Calculated properties

At the PBEsol ΔSCF on r2SCAN+rVV10 geometries level, an N atom (bonded to 3 C and Al) of gaseous trihydrido(trimethylamine)aluminium (AlH3(NMe3)) (molecule in vacuo) (remark: its lab check passed, but lacked some of these elements) shows a N 1s XPS binding energy on the vacuum scale with single-line experimental calibration of 406.71 eV and a N 1s chemical shift referenced to the nitrogen atom bonded to 3 H in the free NH3 molecule of 1.19 eV.
At the r2SCAN ΔSCF on r2SCAN+rVV10 geometries level, a surface N atom (bonded to 3 Si, and to B of the adsorbate; 0.1 Å below the adsorbate-free surface's top heavy atom) beside intact adsorbed BCl3 on bare β-Si3N4 (0001) surface (surface coverage 0.67 nm⁻²) (remark: its lab check passed, but had no case like this; the surface is metastable, as it has a lower form; at best metastable, as a reacted form is lower) shows a N 1s core ionization energy (relative to the vacuum level of the surface with no adsorbate, calibrated using one experimental peak) of 404.76 eV, a N 1s chemical shift referenced to the substrate's own N 1s line of 2.12 eV, an initial-state part of BE(N 1s) − BE(substrate N 1s) of 2.03 eV and a N 1s XPS shift due to final-state effects, measured from the substrate's own peak of 0.09 eV.
At the HSE06 ΔSCF on r2SCAN+rVV10 geometries level, an N atom (in C3H9HfNO; bonded to 2 C and Hf) of the adsorbed product of the step (O)2Hf(NEtMe)2* + H2O → (O)2Hf(NEtMe)(OH)* + HNEtMe (earlier: Hf(NEtMe)4 binds at O-H and loses NEtMe as HNEtMe, then the grafted group loses NEtMe as HNEtMe to another O-H) on a-SiO2 functionalized with OH at 4.1 groups/nm² (surface coverage 0.69 nm⁻²) (remark: its lab check passed, but had no case like this; one small patch, and a learned potential made the glass; the surface is metastable, as it has a lower form; the product may have lower forms) shows a N 1s core ionization energy (relative to the vacuum level of the surface with no adsorbate, calibrated using one experimental peak) of 403.41 eV.
According to HSE06 ΔSCF on r2SCAN+rVV10 geometries, a surface N atom (bonded to 2 H and 2 Hf; level with the surface's top heavy atom; one of 4 alike) of aminated m-HfO2(001) with 3.8 bridging NH2/nm² and 3.8 bridging OH/nm² (remark: its lab check passed, but had no case like this; the surface is metastable, as it has a lower form) has a N 1s XPS binding energy on the vacuum scale with single-line experimental calibration of 402.23 eV.